{"formula": "La4P2TeSe", "sg": "#10", "xc": "r²SCAN+rVV10", "nearest neighbours (La–P) [Å]": 2.95, "nearest neighbours (La–Se) [Å]": 3.16, "nearest neighbours (La–Te) [Å]": 3.21}